DFT results

Within LDA, a substitutional Re impurity at the Mo site (site 1 of 3) in WMo3S4Te4 [P3m1] (1 of 9 replaced) (remark: doubtful: it includes the strain energy of another functional's geometry) is found to have a ΔE_sub of 1.54 eV. A substitutional Al impurity at the Si site (site 4 of 4) in ordered Zr0.5Ti0.5Si2 [Amm2] (1 of 20 replaced) was studied in LDA (remark: doubtful: it includes the strain energy of another functional's geometry), where its ΔE_sub equals 0.11 eV. Within PET-OMat-S (machine-learned potential), Cd substituting for Na in NaLiBa2H6 [Fm-3m] (1 in 4) is found to have a ΔE_sub of 0.88 eV. Within LDA, a substitutional N impurity at the O site in tetragonal rutile VO2 (1 of 16 replaced) is found to have a ΔE_sub of 3.21 eV. A substitutional La impurity at the Sr site in cubic SrTiO3 [Pm-3m] (1 of 8 replaced) was studied in vdW-DF-cx (remark: doubtful: it includes the strain energy of another functional's geometry), where its ΔE_sub equals -0.84 eV. Within PBE, Pb substituting for Ga in YScGaN3 [P3m1] (1 in 4) (remark: doubtful: it includes the strain energy of another functional's geometry) is found to have a ΔE_sub of 3.17 eV. Within MACE-MPA-0+D3(BJ) (machine-learned potential), a substitutional Sn impurity at the P site (next to 1 Al and 3 Ga) in Ga2AlP2Sb [P3m1] (1 of 8 replaced) is found to have a ΔE_sub of 1.34 eV. A substitutional Sn impurity at the Al site in InGaAlAs3 [Pmm2] (1 of 4 replaced) was studied in PBE (remark: doubtful: it includes the strain energy of another functional's geometry), where its ΔE_sub equals 1.32 eV. A substitutional Cu impurity at the Zn site in ZnSiO3 [R32] (1 of 8 replaced) was studied in LDA (remark: doubtful: it includes the strain energy of another functional's geometry), where its ΔE_sub equals 2.47 eV. S substituting for Se in CrNiSe2 [P-3m1] (1 in 18) was studied in r2SCAN (remark: doubtful: it includes the strain energy of another functional's geometry), where its ΔE_sub equals -0.16 eV. Within r2SCAN, a substitutional Br impurity at the Se site in a sheet of GaSe (1 of 18 replaced) (remark: doubtful: it includes the strain energy of another functional's geometry) is found to have a ΔE_sub of 1.55 eV. A substitutional S impurity at the N site (next to 2 Hf and 4 Ti) in Hf3TiC2N2 [P4mm] (1 of 8 replaced) was studied in r2SCAN+SOC (remark: doubtful: it includes the strain energy of another functional's geometry), where its ΔE_sub equals 1.22 eV. A substitutional Zn impurity at the In site in CuAu-ordered Al0.5In0.5As [P-4m2] (1 of 8 replaced) was studied in optB88-vdW (remark: doubtful: it includes the strain energy of another functional's geometry), where its ΔE_sub equals 0.64 eV. Within r2SCAN, a substitutional Nb impurity at the Sn site (site 1 of 2) in a sheet of TaSn3Se8 (1 of 6 replaced) is found to have a ΔE_sub of -1.60 eV. As substituting for Sn (next to 3 Si and 1 Sn) in SiSn [P3m1] (1 in 12) was studied in PBEsol, where its ΔE_sub equals 0.48 eV. Within SevenNet-l3i5 (machine-learned potential), a substitutional F impurity at the O site in rutile-type RuO2 (1 of 16 replaced) is found to have a ΔE_sub of -0.73 eV.